{"compound": "silicon (100) surface in the 2×1 reconstruction with one fluorine atom at each end of every dimer", "system": "etch step F2(g) → F (on a further Si and a further Si) + F (on the site's neighbour Si), with the surface's Si-Si parted (the first reaction of F2 near the Si-Si dimer bond of (*Si)2(*SiF)SiF; biaxially strained by -2%), simulation box with 1.14 nm² in-plane area", "method": "HSE06-D3(BJ)//r2SCAN+rVV10", "remark": "not checked against measurements", "ΔE_ads prior to reaction (< 0 when bound) [eV]": -0.04, "reaction energy from separated reactants to product [eV]": -6.38}
{"compound": "bare α-quartz SiO2(0001), closed by siloxane bridges", "system": "reaction Hf(NEtMe)4 → Hf(NEtMe)3* + NEtMe* (dissociative adsorption), slab model with a 1.44 nm² lateral cell", "method": "rev-vdW-DF2//r2SCAN+rVV10", "remark": "not checked against measurements", "adsorption energy of the reactant before it reacts (negative values mean binding) [eV]": -0.67, "reaction energy relative to the separated reactants, product at the best site found [eV]": 2.21}
{"compound": "clean Si(001)-(2×1) surface with Ge as the topmost atomic layer", "system": "reaction AsH3(g) → AsH2* + H* (dissociative adsorption) at the two atoms of one dimer (bare Ge and bare Ge), slab model with a 2.36 nm² lateral cell", "method": "r2SCAN+rVV10", "remark": "not checked against measurements", "adsorption energy of the reactant before it reacts (negative values mean binding) [eV]": -0.86, "reaction energy relative to the separated reactants [eV]": -1.79}